{"compound": "2×1-reconstructed clean Si(001)", "system": "reaction GaCl3(g) → GaCl2* + Cl* (dissociative adsorption; the two halves go to the two atoms of one dimer) at whichever two nearby dimer atoms give the lowest path (bare Si and bare Si), 2.36 nm² cell", "method": "r2SCAN+rVV10", "Ga–Si distance for the bond formed in the reaction, in the product [Å]": 2.37, "Cl–Si distance for the bond formed in the reaction, in the product [Å]": 2.11}